Simulation summary

the gas-phase reaction Ru(EtCp)Me(CO)2 + SiH4 → Ru(EtCp)H(CO)2 + SiH3Me
functional: CCSD(T)//PBE0-D3(BJ)
remark: not checked against measurements; oxidative addition wasn't searched
HTS − ΣH(separated reactants) at 298 K, one step: 226.1 kJ mol⁻¹

breaking of the Si–O bond in the SiO2 model compound Si(OSiH3)(OH)2-OSiH3 by HF combined with ethanoic acid under aqueous conditions, with 3 extra water molecules treated explicitly, 1 mol L⁻¹ preassembled etchant, via an associative pathway
functional: r2SCAN-D4/SMD//B3LYP-D4
remark: this method missed its lab check
maximum Gibbs energy rise from the reactants or any minimum to a later transition state at 25 °C: 45.8 kJ mol⁻¹
log₁₀(k_TST/s⁻¹) per bond (25 °C, [preassociated etchant] = 1 M): 4.8

gas-phase ion-pair formation e⁻ + c-Si5H10 → H9Si5⁺ (SMILES [SiH]1[SiH2][SiH2][SiH2][SiH2]1) + H⁻ + e⁻, parent molecule: cyclopentasilane
functional: r2SCAN-D4//ωB97X-D3(BJ)
remark: not checked against measurements
Eth (thermochemical, 0 K): 9.63 eV

homogeneous gas-phase silylation step SiH3N(CH3)2 + SiH2Cl2 → CH3N(CH3)SiH2SiHCl2 + H2
functional: PW6B95-D3(BJ)//ωB97X-D3(BJ)
remark: not checked against measurements
molar reaction enthalpy ΔrH at T = 298 K: 5.3 kJ mol⁻¹

an N dangling bond (backed by two Si) near the interface of SiO2 on Si3N4 (model 2), 5.1 Å into the amorphous Si3N4 from interface 1, Fermi level at the VBM of amorphous Si3N4, against H2 molecules
functional: r2SCAN meta-GGA
remark: one site in one model; not checked against measurements
ΔEf (q = 0) from the H-terminated site: 2.51 eV
ΔEf (q = -1) from the H-terminated site: 3.03 eV

aluminum amidinate Al(iPr-amd)(C2H5) on the CoAl (110) surface terminated by aluminum and cobalt, iPr-amd: N,N'-diisopropylacetamidinate
functional: rev-vdW-DF2
remark: this method missed its lab check
E_f (vs. Al(s), CH4(g), NH3(g), H2(g)): 5.02 eV

surface reaction C2H5(ads) → C2H4(ads) + H(ads) on C49-TiSi2(021) with Si termination (lattice parameters a < c < b)
functional: rev-vdW-DF2
C-H bond length in the transition state (breaking bond): 1.75 Å
TS imaginary mode frequency with a frozen slab (absolute value): 509 cm⁻¹
net charge on the adsorbate at the saddle point (Bader partitioning): -1.34 e
ZPE correction to the forward barrier: -0.17 eV

HfCl4 on the α-cristobalite SiO2(101) facet with 4.9 Cl atoms per nm², non-dissociative adsorption, θ = 0.61 nm⁻²
functional: HSE06-D3//r2SCAN+rVV10
remark: not checked against measurements
binding energy to the surface (negative if bound): -0.50 eV

the gas-phase dissociative ionization e⁻ + SiH2(thf) → SiH(thf)⁺ + H + 2 e⁻, thf: tetrahydrofuran
functional: r2SCAN-D4//ωB97X-D3(BJ)
remark: not checked against measurements
Eth (thermochemical, 0 K): 9.00 eV

SiMe2(NMe2)2 adsorbed on a free monolayer of h-BN, non-dissociative adsorption, θ = 0.74 nm⁻²
functional: HSE06-D3//r2SCAN+rVV10
remark: not checked against measurements
binding energy to the surface (negative if bound): -0.52 eV

(Mg, Zr) co-doped layered hexagonal AlN with 12.5% Mg and 12.5% Zr on the cation sites, layers held flat, no applied stress, one SQS realization with cell contents Al36Mg6Zr6N48
functional: r2SCAN+rVV10
cell volume per cation: 21.16 Å3
unit-cell c/a ratio: 1.263

PF adsorbed on Co/Si-terminated CoSi(100)
functional: rev-vdW-DF2
nearest surface Co distance from adsorbate P: 2.15 Å
nearest surface Si distance from adsorbate P: 2.29 Å
d_F–P of the adsorbed species: 1.65 Å